Simulation summary

Formula  Space group  Case  Method  Computed band gap [eV]
MoVC2  -  thin (10-10)-oriented layer, slab thickness of about 10 Å  HSE06  0.00
GaAl3As2SbP  Pm  -  HSE06@PBE  1.39